DFT-LDA predicts that the (11-20) surface of GaBNP (space group P3m1) (4.8 Å film) has an electron affinity of 4.53 eV. DFT-LDA gives the HfGeN2O(010) surface (space group No. 9) (film thickness 6.2 Å) (remark: doubtful: the cells may differ in a second way, such as a distortion that only some of them made, so their differences needn't come from the stated change) an electron affinity of 3.77 eV. DFT (r2SCAN) gives a sheet of ZrSHBr (remark: doubtful) an electron affinity of 4.58 eV. r2SCAN+rVV10 predicts that the (110) surface of Lu2Zr2O7 (space group C2/m) (16.3 Å film) has an electron affinity of 2.95 eV. r2SCAN+SOC predicts that the (010) surface of La3NPBi (space group P21/m) (6.5 Å film) has an electron affinity of 2.23 eV. optB88-vdW gives the SnPtSe(100) surface (space group No. 29) (film thickness 6.3 Å) an electron affinity of 4.51 eV. DFT (PBEsol) gives the AlBiTe3(010) surface (space group No. 11) (film thickness 16.6 Å) an electron affinity of 4.20 eV. DFT (r2SCAN) predicts that the (010) surface of Cs2In2As2O (space group C2/m) (8.7 Å film) has an electron affinity of 2.77 eV. TASK gives the (11-20) surface of LaMnSbO6 (space group P312) (7.7 Å film) an electron affinity of 4.86 eV. DFT (r2SCAN) gives the Zn4BeS3Te2(11-20) surface (space group No. 160) (film thickness 7.9 Å) an electron affinity of 3.16 eV. HISS gives substitutional Bi on the Sn site in a sheet of Sn2GeS2Se4 (with 7.14% bismuth) an electron affinity of 6.04 eV. DFT-LDA predicts that the In3P2As(100) surface (space group No. 31) (film thickness 6.3 Å) has an electron affinity of 4.69 eV. DFT (PBEsol) gives the Al2Ga3SbN3As3(10-10) surface (space group No. 157) (film thickness 10.3 Å) an electron affinity of 4.21 eV. DFT (r2SCAN) predicts that the (100) surface of BiAlO3 (space group Pnma) (10.8 Å film) has an electron affinity of 2.98 eV. DFT (r2SCAN) predicts that the (010) surface of Ga3Al2NP4 (space group Cm) (5.6 Å film) has an electron affinity of 4.72 eV. DFT (r2SCAN) predicts that the (11-20) surface of SrHOBr (space group P63mc) (8.3 Å film) has an electron affinity of 1.45 eV. DFT (PBEsol) gives the Au4Rb3Cs(11-20) surface (space group No. 166) (film thickness 11.5 Å) an electron affinity of 2.31 eV. DFT-LDA predicts that S substituting for Se (site 2 of 5) in a sheet of W2Mo3Se10 (1 in 20) has an electron affinity of 4.10 eV. MS0 gives the CaLiAs(001) surface (space group No. 62) (film thickness 11.8 Å) an electron affinity of 1.62 eV. DFT-LDA gives the (100) surface of Cd4ZnTe5 (space group I-4) (10.1 Å film) an electron affinity of 4.27 eV. hybrid DFT (HSE06) predicts that the NaHF2(001) surface (space group No. 58) (film thickness 5.2 Å) has an electron affinity of 1.05 eV. HSE12s+SOC gives the ScLa3O6(010) surface (space group No. 38) (film thickness 18.7 Å) an electron affinity of 1.58 eV. HISS gives the (100) surface of InAlSe2 (space group P-1) (14.8 Å film) an electron affinity of 3.72 eV. HSE06+D3(BJ) gives a nanosheet of CoMn2O6 (space group No. 12) (2 ML) (remark: not the ground state) an electron affinity of 6.74 eV. DFT (PBEsol) gives the Zn3S2Se(11-20) surface (space group No. 156) (film thickness 7.7 Å) an electron affinity of 3.66 eV. DFT (PBEsol) predicts that the GdKS2(11-20) surface (space group No. 166) (film thickness 6.1 Å) has an electron affinity of 3.02 eV. HSEsol predicts that the Mg2BaS3(010) surface (space group No. 71) (film thickness 5.2 Å) has an electron affinity of 2.22 eV. hybrid DFT (HSE06) predicts that the Cd2GeSe4(101) surface (space group No. 121) (film thickness 10.5 Å) has an electron affinity of 3.91 eV. DFT (r2SCAN) gives the Ag2TeS(100) surface (space group No. 36) (film thickness 6.7 Å) an electron affinity of 4.03 eV. WC predicts that a (10-11)-oriented film of SiO2 (roughly 14 Å in thickness, outermost O sites occupied by S) has an electron affinity of 5.03 eV. sX-LDA predicts that the (100) surface of Na2CN2 (space group C2/m) (7.1 Å film) has an electron affinity of 1.95 eV. HLE17 predicts that the BaHOBr(010) surface (space group No. 62) (film thickness 10.8 Å) has an electron affinity of 1.60 eV.